Formula  Symmetry  Method  Result
Rb₂Na₂BaSb₂  R-3m  r²SCAN+rVV10  formation energy -0.8 eV/atom
NaCaSb  P-62m  r²SCAN+rVV10  lowest optical vibration at Γ 73 cm⁻¹; highest vibration at Γ, with the longitudinal shift 228 cm⁻¹; mean frequency of the polar vibrations 120 cm⁻¹
Mo₈P₅  Pm  r²SCAN  magnetic moment 0.0 μB/atom
D022-TiGa3  I4/mmm  r²SCAN+rVV10  field gradient Vzz at Ga 10.81 10²¹ V/m²; asymmetry η of the gradient at Ga 0.00; quadrupole resonance frequency of ⁶⁹Ga 22.34 MHz; quadrupole coupling of ⁶⁹Ga 44.69 MHz